First-principles data

Fe3Al (Fm-3m) by WC -> total magnetic moment per atom 1.51 μ_B/atom [measured: saturation moment per atom = 1.3 μB]
MgZnSn (P63/mmc) by PET-OMAD-S (machine-learned potential) -> elastic stiffness constant C11 61.15 GPa, elastic stiffness constant C12 70.49 GPa, elastic stiffness constant C13 37.21 GPa, elastic stiffness constant C33 88.54 GPa, elastic stiffness constant C44 5.76 GPa